First-principles data

hybrid DFT (HSE06) predicts that a vacancy–hydrogen defect pair (Va_N–H_i) in β-Si3N4 (charge +1, spin 1/2, on the N site with 3 Si at a mean 1.73 Å, about Cs symmetry, nucleus: N with 3 Si at 1.71 to 1.74 Å, 3.8 Å from the atom with the most spin, mean of 2 alike) (remark: this charge is never the stable one) has a ¹⁴N HFC principal value Aii (lowest in magnitude) of 6.45 MHz, a nitrogen-14 hyperfine interaction tensor eigenvalue with the middle absolute value of 6.56 MHz, a largest-magnitude principal value of the ¹⁴N hyperfine tensor of 10.4 MHz and a core contribution to A_iso(¹⁴N) of -1.04 MHz.

hybrid DFT (HSE06) predicts that an arsenic–vacancy defect pair (As_N–Va_Ga) in GaN (charge -2, spin 1/2, about Cs symmetry, nucleus: N with 3 Ga at 1.87 to 1.88 Å, 2.77 Å from the atom with the most spin, mean of 3 alike) has a ¹⁴N HFC principal value Aii (lowest in magnitude) of 16.4 MHz, a nitrogen-14 hyperfine interaction tensor eigenvalue with the middle absolute value of 16.4 MHz, a largest-magnitude principal value of the ¹⁴N hyperfine tensor of 34.1 MHz and a core contribution to A_iso(¹⁴N) of -5.74 MHz.

hybrid DFT (HSE06) gives a nitrogen–hydrogen defect pair (N_O–H_i) in Si2N2O (Cmc21) (charge -1, spin 1/2, about Cs symmetry, nucleus: N with 3 Si at 1.71 to 1.76 Å, 1.76 Å from the atom with the most spin, mean of 2 alike) (remark: this charge is never the stable one) a ¹⁴N HFC principal value Aii (lowest in magnitude) of 29.9 MHz, a nitrogen-14 hyperfine interaction tensor eigenvalue with the middle absolute value of 30.1 MHz, a largest-magnitude principal value of the ¹⁴N hyperfine tensor of 32.7 MHz and a core contribution to A_iso(¹⁴N) of -0.10 MHz.

hybrid DFT (HSE06) gives B on Al's site in wurtzite AlN (P63mc) (charge +1, spin 1/2, about Cs symmetry, nucleus: N with 1 B at 1.53 Å and 3 Al at 1.96 to 1.98 Å, 3.21 Å from the atom with the most spin, mean of 2 alike) a ¹⁴N HFC principal value Aii (lowest in magnitude) of 0.05 MHz, a nitrogen-14 hyperfine interaction tensor eigenvalue with the middle absolute value of 0.08 MHz, a largest-magnitude principal value of the ¹⁴N hyperfine tensor of 3.00 MHz and a core contribution to A_iso(¹⁴N) of -0.85 MHz.

hybrid DFT (HSE06) predicts that N on O's site in HfO2 (Pca21) (charge 0, spin 1/2, on the O site with 3 Hf at a mean 2.10 Å, about C1 symmetry, nucleus: N with 3 Hf at 2.10 to 2.18 Å, part of the defect and with the most spin) (remark: the electron may be partly the host's own) has a ¹⁴N HFC principal value Aii (lowest in magnitude) of -17.9 MHz, a nitrogen-14 hyperfine interaction tensor eigenvalue with the middle absolute value of -18.5 MHz, a largest-magnitude principal value of the ¹⁴N hyperfine tensor of 92.8 MHz and a core contribution to A_iso(¹⁴N) of -37.4 MHz.

hybrid DFT (HSE06) predicts that a vacancy of B in h-BN (P63/mmc) (at the measured lattice, charge -2, spin 1/2, about Cs symmetry, nucleus: N with 3 B at 1.44 to 1.49 Å, 2.47 Å from the atom with the most spin, mean of 2 alike) has a ¹⁴N HFC principal value Aii (lowest in magnitude) of 7.25 MHz, a nitrogen-14 hyperfine interaction tensor eigenvalue with the middle absolute value of 7.29 MHz, a largest-magnitude principal value of the ¹⁴N hyperfine tensor of 11.2 MHz and a core contribution to A_iso(¹⁴N) of -1.07 MHz.

hybrid DFT (HSE06) predicts that a carbon–nitrogen defect pair (C_Al–N_O) in corundum (Al2O3) (charge -1, spin 1/2, about C1 symmetry, nucleus: N with 1 C at 1.38 Å and 3 Al at 1.90 to 2.01 Å, part of the defect, 1.38 Å from the atom with the most spin) (remark: this charge is never the stable one) has a ¹⁴N HFC principal value Aii (lowest in magnitude) of -6.10 MHz, a nitrogen-14 hyperfine interaction tensor eigenvalue with the middle absolute value of -6.40 MHz, a largest-magnitude principal value of the ¹⁴N hyperfine tensor of 11.1 MHz and a core contribution to A_iso(¹⁴N) of -4.34 MHz.

hybrid DFT (HSE06) gives B on Si's site next to N on O's site in alpha-quartz SiO2 (P3221) (charge 0, spin 1, about C1 symmetry, nucleus: N with 1 B at 1.63 Å and 1 Si at 1.78 Å, part of the defect and with the most spin) (remark: the ground state is unsure; HSE06, which gave the structure, may spread the hole too far) a ¹⁴N HFC principal value Aii (lowest in magnitude) of -18.9 MHz, a nitrogen-14 hyperfine interaction tensor eigenvalue with the middle absolute value of 45.7 MHz, a largest-magnitude principal value of the ¹⁴N hyperfine tensor of 47.6 MHz and a core contribution to A_iso(¹⁴N) of -43.2 MHz.